Simulation summary

Formula & Space group & Functional & Bulk elastic modulus [GPa] \\
\hline
FeGaAl & Pmmm & MACE-MPA-0 (machine-learned potential) & 110 \\
TiNb2In & P42/mmc & DFT-HSE06 & 150 \\